First-principles data

| crystal | symmetry | system | method | calculated energy gap [eV] |
|---|---|---|---|---|
| ordered Si1.5Ge0.5C3 | Cm | uniaxially strained by +2.4% along [100] | HSE06 | 1.11 |